Computed values

compound; case; theory; remark; adsorbate-induced change in the proposed pathway's maximum energy with respect to the clean surface (gas reference) [eV]
BH3(a) → BH2(a) + H(a) on the Ir(111) surface with a preadsorbed fluorine density of 7.8 atoms/nm²; 1.03 nm² cell; optB88-vdW//rev-vdW-DF2; "the same calculation in rev-vdW-DF2 missed its lab check on clean surfaces' barriers; no saddle was found on the path; the clean surface's value is doubtful"; 0.18